| compound | system | theory | remark | result |
|---|---|---|---|---|
| gas-phase ion-pair formation e⁻ + iPrNH2 → CH3CHNH2⁺ + CH3⁻ + e⁻ | parent molecule: isopropylamine | ωB97M-V//ωB97X-D3(BJ) | not checked against measurements | thermochemical threshold Eth(0 K) 9.06 eV |
| pseudomorphic monolayer of Au on W(110) | - | r2SCAN+rVV10 | the added element's arrangement is assumed | Ed − EF (outermost-layer Au atoms) -4.29 eV |
| rhombohedral LAO | oxygen divacancy, in its lowest form at each charge | DFT-HSE06 | rough, as the host's stress is far from linear; a doubtful electronic state; not checked against measurements | Ω_rel for q = +2 with EF at the valence-band maximum 0.0 Å3; trace of the relaxation volume tensor for q = +2, EF at the CBM -2.9 Å3; change in formation energy per unit tensile biaxial strain in the (001) plane for charge state +2 with the Fermi level at the valence band maximum 27 meV/%; strain derivative of the defect formation energy for uniaxial stress along [100] (tensile strain positive), charge state +2, EF at the VBM, minimum over defect orientations -20 meV/%; strain coefficient of the formation energy (tension positive) for uniaxial loading along [100] with free lateral relaxation, most positive over orientations, charge +2, Fermi level at EV 38 meV/% |
| wurtzite GaN co-doped with Zn (8.33% of cation sites) and Ti (8.33% of cation sites) | (0001) film at +2% biaxial strain, one quasi-random Ga40Zn4Ti4N48 cell | DFT-r2SCAN | the same calculation in HSE06 missed its lab check | theoretical band gap (counting any defect levels) 1.95 eV |